r²SCAN run on Ni at the Σ11 (332) symmetric tilt grain boundary about [1-10] in bcc Mo, solute at the Mo site with the most free volume, 1 atom per 0.93 nm² (remark: this method missed its lab check) finished: energy change on moving the solute from a substitutional site in bulk Mo to the segregation site = -0.29 eV
PBEsol run on Ge at the Mo/SiO2 coincidence phase boundary, (110) plane of Mo against the O-terminated (0001) plane of α-quartz SiO2, 1 solute per 1.19 nm², 17:6 surface unit cell match, twist angle 4.7°, SiO2 strain -0.9% and -4.3% (remark: not checked against measurements; an idealized interface, with no sites tried inside the SiO2; the partner has distorted) finished: energy change on moving the solute from a substitutional site in bulk Mo to the most stable segregation site = -0.97 eV
RPBE run on Ni at the coincidence interface of Mo(110) with bcc Ta(110), one solute atom per 0.63 nm², matched at 9:8 surface cells, rotated by 19.5°, Ta strained by 1.1% and 1.1% (remark: not checked against measurements; an idealized interface, with no sites tried inside the Ta; an atom of the conductor has entered the other material) finished: energy change on moving the solute from a substitutional site in bulk Mo to the most stable segregation site = -1.17 eV